Computed values

| crystal | system | method | remark | Hf 4f7/2 binding energy (referenced to the vacuum level of the adsorbate-free surface, calibrated to one measured line) [eV] |
|---|---|---|---|---|
| am-HfO2 with a surface OH concentration of 6.7 per nm² | Hf atom (in C12H33HfN4; bonded to 4 N, and to 2 O of the surface) of reacted Hf(NEtMe)4 (turned into C12H33HfN4 (with H from the slab, on O)), coverage 0.42 per nm² | HSE06 ΔSCF on r2SCAN+rVV10 geometries | its lab check passed, but had no case like this; one small patch, and a learned potential made the glass; its calibration, in a metal, may not carry over; other products may be lower; less sure for a transition metal in a compound | 19.72 |
| α-cristobalite SiO2(101) with 4.9 single silanols per nm² | Hf atom (in C2H7Cl2HfN2; bonded to 2 N and 2 Cl, and to 2 O of the surface) of the adsorbed product of the step O-HfCl3* + Me2NNH2 → O-HfCl2(NHNMe2)* + HCl (earlier: HfCl4 binds at O-H and loses Cl as HCl), coverage 0.61 per nm² | r2SCAN ΔSCF on r2SCAN+rVV10 geometries | its lab check passed, but had no case like this; its calibration, in a metal, may not carry over; the product may have lower forms; less sure for a transition metal in a compound | 22.34 |